chlorine substituting for oxygen in amorphous InGaZnO4 with a low density of 5.53 g/cm³, charge -1, as a chloride ion, with two electrons trapped near it, with Cl bonded to In at 2.49 Å by r²SCAN (remark: a learned potential made the glass; the ion has left its site, so it's more like an interstitial near a neutral vacancy; in a larger cell the conduction band may take its electrons) → highest harmonic LVM wavenumber of the defect in a rigid host 256 cm^-1, Bader partial charge on that chlorine -0.71 e
O interstitial in amorphous In-Zn-O (In:Zn = 2:1), charge -2, as an oxide ion, with O bonded to Zn at 2.02 Å, In at 2.04 Å, In at 2.07 Å by r²SCAN (remark: a learned potential made the glass) → highest harmonic LVM wavenumber of the defect in a rigid host 624 cm^-1, Bader partial charge on that oxygen -1.29 e